formula, case, theory, remark, result
hydrogen-passivated Si(100)-2×1 surface with a single H on every dimer atom, "C atom (in C10H14IrO4; bonded to H and 2 C; one of 2 alike) of the adsorbed product of the step Si-H* + Ir(acac)3 → Si-Ir(acac)2* + Hacac, coverage 0.85 per nm²", r2SCAN ΔSCF on r2SCAN+rVV10 geometries, "its lab check passed, but had no case like this; the product may have lower forms", C 1s core-electron binding energy (CEBE) from the adsorbate-free substrate's vacuum level on a scale anchored to one measured line 289.09 eV
bare RuAl(110), "C atom (in CH3; bonded to 3 H, and to Al and 2 Ru of the surface) of reacted Pt(MeCp)Me3 (split into C8H12Pt (on Al and Ru), CH3 (on Al and Ru) and H (on Ru)), coverage 1.00 per nm²", RPBE ΔSCF on r2SCAN+rVV10 geometries, "its lab check passed, but had no case like this; other products may be lower", binding energy E_b of the carbon 1s level with respect to the Fermi energy after calibration to one experimental line 284.19 eV
α-cristobalite SiO2(101) surface with 4.9 single silanol groups per nm², "C atom (bonded to 2 H, C and Ga; one of 3 alike) of intact adsorbed GaEt3, coverage 0.61 per nm²", HSE06 ΔSCF on r2SCAN+rVV10 geometries, "its lab check passed, but had no case like this", C 1s core-electron binding energy (CEBE) from the adsorbate-free substrate's vacuum level on a scale anchored to one measured line 288.86 eV
bare Ru(0001), "C atom (in C2H5Zn; bonded to 2 H, C and Zn) of the adsorbed product of the step ZnEt2 → ZnEt* + Et*, coverage 0.99 per nm²", PBEsol ΔSCF on r2SCAN+rVV10 geometries, "its lab check passed, but had no case like this; the product may have lower forms; a charge-transfer final state, so the main line may lie higher", binding energy E_b of the carbon 1s level with respect to the Fermi energy after calibration to one experimental line 283.09 eV
Ir(111) surface with a 1/4 ML (2×2) oxygen overlayer in fcc hollow sites, "C atom (in C14H17Ru; bonded to 3 C and Ru; one of 2 alike) of the adsorbed product of the step Ru(EtCp)2 → C14H17Ru* + H* (Ru(EtCp)2 dissociates at a C-H bond of an ethyl's CH3), coverage 0.98 per nm²", RPBE ΔSCF on r2SCAN+rVV10 geometries, "its lab check passed, but had no case like this; the product may have lower forms", binding energy E_b of the carbon 1s level with respect to the Fermi energy after calibration to one experimental line 284.08 eV
(0001) surface of β-Si3N4 with NH2 and NH coverages of 6.0 and 6.0 nm⁻², "C atom (in C6H19HfN4; bonded to 3 H and N; one of 2 alike) of the adsorbed product of the step N-Hf(NEtMe)3* + N2H4 → N-Hf(NEtMe)2(NHNH2)* + HNEtMe (earlier: Hf(NEtMe)4 binds at N-H and loses NEtMe as HNEtMe), coverage 0.67 per nm²", HSE06 ΔSCF on r2SCAN+rVV10 geometries, "its lab check passed, but had no case like this; the product may have lower forms", C 1s core-electron binding energy (CEBE) from the adsorbate-free substrate's vacuum level on a scale anchored to one measured line 289.36 eV
hydroxyl-covered anatase TiO2(001) with a terminal OH density of 4.7 × 10¹⁴ cm⁻², "C atom (in C2H5Zn; bonded to 3 H and C) of the adsorbed product of the step O-H* + ZnEt2 → O-ZnEt* + C2H6, coverage 0.78 per nm²", r2SCAN ΔSCF on r2SCAN+rVV10 geometries, "its lab check passed, but had no case like this; the real surface's full reconstruction is left out; the product may have lower forms", C 1s core-electron binding energy (CEBE) from the adsorbate-free substrate's vacuum level on a scale anchored to one measured line 289.60 eV
bare Mo(110) surface, "C atom (bonded to 3 C, and to Mo of the surface) of intact adsorbed benzaldehyde, coverage 0.89 per nm²", RPBE ΔSCF on r2SCAN+rVV10 geometries, "its lab check passed, but had no case like this", binding energy E_b of the carbon 1s level with respect to the Fermi energy after calibration to one experimental line 284.55 eV